DFT results

CsF2 in I4/mmm, (001) surface, 7.1 Å film; PBEsol; density of states within about 0.2 eV of the Fermi energy: 1.873 states/eV per atom
orthorhombic Al2B3As3Sb2 in Imm2, no. 44; r2SCAN+D3(BJ); density of states within about 0.2 eV of the Fermi energy: 0.052 states/eV per atom
orthorhombic ZrCuSi (0 0 1) surface in Pnma, no. 62, 10.8 Å film; PBEsol; density of states within about 0.2 eV of the Fermi energy: 0.698 states/eV per atom
orthorhombic Sc6Ag5Sn (0 0 1) surface in Immm, no. 71, 14.4 Å film; r2SCAN+D3(BJ); density of states within about 0.2 eV of the Fermi energy: 0.836 states/eV per atom
TiTa2Ru4Al in P4/mmm, (110) surface, 4.4 Å film; r2SCAN+SOC; density of states within about 0.2 eV of the Fermi energy: 0.673 states/eV per atom
monoclinic Ge6SiC (0 1 0) surface in Cm, no. 8, 5.6 Å film; HISS; density of states within about 0.2 eV of the Fermi energy: 0.166 states/eV per atom
ScPt3Al2 in P63/mmc, (10-10) surface, 11.1 Å film; HSE06; density of states within about 0.2 eV of the Fermi energy: 0.427 states/eV per atom
Ti2PdCu2 in P4/nmm, (110) surface, 6.7 Å film; r2SCAN; density of states within about 0.2 eV of the Fermi energy: 0.765 states/eV per atom